Calculated properties

The reaction AlMe3 → AlMe2* + Me* (AlMe3 = trimethylaluminium) at a full inhibitor layer of (dimethylamino)trimethylsilane (bound by SiMe3(NMe2) → SiC5H14N* + ½ H2; 2.0 per nm²), less one molecule per cell, on clean tungsten (110) surface (1.48 nm² periodic slab model) was studied in r2SCAN+rVV10 (remark: not checked against measurements), where its E_TS relative to the separated reactants equals -2.07 eV, its activation barrier relative to the adsorbed state equals 0.14 eV and its reaction energy from the separated reactants to the adsorbed products equals -2.68 eV.